crystal; symmetry; case; theory; result
ZrTiZnGa; I-4m2; (100) surface, 6.2 Å film; LDA; density of electronic states g(E) within roughly 0.2 eV on either side of the Fermi level 1.156 states/eV per atom
tetragonal ordered Ta0.875Nb0.125; I4/mmm, no. 139; substitutional Zr on the Ta site (ZrTa) (site 1 of 3), with 7.14% zirconium; TM; density of electronic states g(E) within roughly 0.4 eV on either side of the Fermi level 1.389 states/eV per atom